Q: What does RPBE give for Ir3RhAl4 intermetallic [Im-3m] (remark: doubtful: it includes the strain energy of another functional's geometry)?
A: The E_f is -0.9 eV/atom.

Task: estimate the rev-vdW-DF2 result for W3MoS4Se4 [Pmm2].
Answer: volume 19 Å^3/atom